Simulation summary

Q: What does r2SCAN give for Cl-for-Ru substitution at the Σ5 (310)[001] symmetric tilt grain boundary in RuAl of CsCl type (substituting on the most compressed Ru site, one solute atom per 0.84 nm²) (remark: not checked against measurements; the solute relaxes over 1 Å off that site)?
A: The energy of the segregated solute minus that of the solute on a substitutional site in bulk RuAl is 0.41 eV.